CsDyS4 in P4/nbm, arsenic-on-sulfur substitution (As_S) | r²SCAN+rVV10 with HSE06 band edges | unpaired-spin count for q = 0: 1 | unpaired-spin count for q = -1: 0.00
boron oxide-II, copper interstitial (Cu_i) | r²SCAN with HSE06 band edges (remark: further charges may be stable) | unpaired-spin count for q = +2: 1 | unpaired-spin count for q = +1: 0.00 | unpaired-spin count for q = -1: 0.00
Cd4SeTe3 in P-43m, cadmium vacancy defect (Vac_Cd) | r²SCAN+rVV10 with HSE06 band edges | unpaired-spin count for q = +2: 0.00 | unpaired-spin count for q = 0: 0.00 | unpaired-spin count for q = -1: 1 | unpaired-spin count for q = -2: 0.00
Hf7ZrO16 in P-1, interstitial Hf | r²SCAN with HSE06 band edges (remark: further charges may be stable) | unpaired-spin count for q = +4: 0.00 | unpaired-spin count for q = +3: 1 | unpaired-spin count for q = +2: 0.00 | unpaired-spin count for q = +1: 1 | unpaired-spin count for q = 0: 0.00
La4NiO8 in Cmmm, oxygen vacancy defect (Vac_O), crystallographic position 4j, x/a = 0, y/b = 0.31, z/c = 0.5 | r²SCAN with HSE06 band edges (remark: further charges may be stable; By its imaginary polar vibration the perfect crystal would distort at 0 K, and these numbers are for the undistorted form) | unpaired-spin count for q = +2: 0.00 | unpaired-spin count for q = +1: 1
Zn2TeSe in R3m, Fe on Zn's site, site 3a at 0 0 0 | r²SCAN+rVV10 with HSE06 band edges | unpaired-spin count for q = +1: 5 | unpaired-spin count for q = 0: 4
PdSe2O5 in C2/c, N on O's site, site 8f at 0.13 0.23 0.51 | r²SCAN+rVV10 with HSE06 band edges | unpaired-spin count for q = 0: 1 | unpaired-spin count for q = -1: 0.00
FLa3Mo4O16 in P-1, chlorine-on-oxygen substitution (Cl_O), 2i position, fractional coordinates 0.45, 0.83, 0.0 | r²SCAN with HSE06 band edges (remark: further charges may be stable) | unpaired-spin count for q = +1: 0.00 | unpaired-spin count for q = 0: 1
C3H3InO6 in P63, interstitial O | r²SCAN+rVV10 with HSE06 band edges | unpaired-spin count for q = +1: 1 | unpaired-spin count for q = 0: 0.00 | unpaired-spin count for q = -1: 1 | unpaired-spin count for q = -2: 0.00
AgBiF4 in P4/mmm, vanadium-on-bismuth substitution | r²SCAN with HSE06 band edges (remark: further charges may be stable) | unpaired-spin count for q = +2: 0.00 | unpaired-spin count for q = +1: 1 | unpaired-spin count for q = 0: 2
Ag2CdGeSe3Te in Cm, germanium vacancy defect (Vac_Ge) | r²SCAN+rVV10 with HSE06 band edges (remark: further charges may be stable) | unpaired-spin count for q = +2: 0.00 | unpaired-spin count for q = +1: 1 | unpaired-spin count for q = -1: 1
Al2P4Sr3 in C2/c, silicon-on-aluminum substitution (Si_Al) | r²SCAN with HSE06 band edges (remark: further charges may be stable) | unpaired-spin count for q = +1: 0.00 | unpaired-spin count for q = 0: 1
HfP2S6 in Fdd2, S vacancy, site 16b at 0.01 0.22 0.99 | r²SCAN+rVV10 with HSE06 band edges (remark: further charges may be stable; From another starting structure this defect rearranged the whole cell, so a lower form exists, its energies are upper limits, and its levels may be wrong) | unpaired-spin count for q = +1: 1 | unpaired-spin count for q = 0: 0.00
O2ScSeY in P21/m, magnesium-on-scandium substitution (Mg_Sc) | r²SCAN with HSE06 band edges (remark: further charges may be stable) | unpaired-spin count for q = 0: 1 | unpaired-spin count for q = -1: 0.00
Cs2UO2(P2O7) in Pmmn, C on O's site, site 2b at 0.25 0.75 0.09 | r²SCAN with HSE06 band edges (remark: further charges may be stable) | unpaired-spin count for q = +2: 0.00 | unpaired-spin count for q = +1: 1 | unpaired-spin count for q = 0: 2
MgCd2S3 in Imm2, V on Mg's site | r²SCAN with HSE06 band edges | unpaired-spin count for q = +2: 1 | unpaired-spin count for q = +1: 2 | unpaired-spin count for q = 0: 3
Ge8SSe7 in P-1, sulfur vacancy defect (Vac_S) | r²SCAN+rVV10 with HSE06 band edges (remark: further charges may be stable) | unpaired-spin count for q = +2: 0.00 | unpaired-spin count for q = 0: 0.00 | unpaired-spin count for q = -1: 1 | unpaired-spin count for q = -2: 0.00
N2OZr2 in P1, zirconium vacancy defect (Vac_Zr), crystallographic site 1a located at 0.79, 0.32, 0.04 | r²SCAN with HSE06 band edges (remark: further charges may be stable) | unpaired-spin count for q = +4: 0.00 | unpaired-spin count for q = +3: 1 | unpaired-spin count for q = +2: 0.00 | unpaired-spin count for q = -4: 0.00
MoSe16W7 in P-6m2, selenium antisite on the molybdenum site (Se_Mo) | r²SCAN+rVV10 with HSE06 band edges | unpaired-spin count for q = +1: 1 | unpaired-spin count for q = 0: 0.00 | unpaired-spin count for q = -1: 1 | unpaired-spin count for q = -2: 0.00
C11H16Cl3N5Pd in P-1, Cl vacancy, site 2i at 0.33 0.46 0.28 | r²SCAN+rVV10 with HSE06 band edges | unpaired-spin count for q = +1: 0.00 | unpaired-spin count for q = 0: 1 | unpaired-spin count for q = -1: 0.00
columbite-type zinc metavanadate, native vanadium interstitial | r²SCAN with HSE06 band edges (remark: further charges may be stable) | unpaired-spin count for q = +5: 0.00 | unpaired-spin count for q = +4: 1 | unpaired-spin count for q = +2: 3 | unpaired-spin count for q = 0: 5 | unpaired-spin count for q = -1: 4
Ba2FInO3 in P4/nmm, oxygen antisite on the fluorine site (O_F) | r²SCAN with HSE06 band edges (remark: further charges may be stable) | unpaired-spin count for q = 0: 1 | unpaired-spin count for q = -1: 0.00
Al4SnO7 in Pmn21, V on Al's site, site 4b at 0.24 0.67 0.01 | r²SCAN with HSE06 band edges | unpaired-spin count for q = +2: 0.00 | unpaired-spin count for q = +1: 1 | unpaired-spin count for q = 0: 2 | unpaired-spin count for q = -1: 3 | unpaired-spin count for q = -2: 4
sodium metathioborate in R-3c, chlorine-on-sulfur substitution (Cl_S), crystallographic site 18e, x/a = 0.24, y/b = 0, z/c = 0.25 | r²SCAN with HSE06 band edges (remark: further charges may be stable) | unpaired-spin count for q = +1: 0.00 | unpaired-spin count for q = 0: 1